Calculated properties

DFT-r2SCAN gives the (100) surface plane of AsGa5NP3 in Imm2 (5.6 Å thin film) a CBM depth below vacuum of 4.92 eV.
DFT-PBE predicts that the (001) surface plane of diamond-cubic Ge (hydrogen-terminated film, 17.1 Å thick) has a CBM depth below vacuum of 4.14 eV.
DFT-PBEsol predicts that the (11-20) surface of ScAlO3 in R3c (5.1 Å film) has a CBM depth below vacuum of 2.87 eV.
DFT-PBE gives a film with its surfaces parallel to the (110) planes of O2Si (approximately 12 Å thick, with Se on the outermost O sites) a CBM depth below vacuum of 3.88 eV.